{"formula": "ordered MoSe0.5S1.5", "case": "sheet", "xc": "DFT (PBE)", "remark": "doubtful: it includes the strain energy of another functional's geometry", "E_mix (reference: MoS2 and MoSe2 sheets of the same type) [meV atom⁻¹]": 1.706}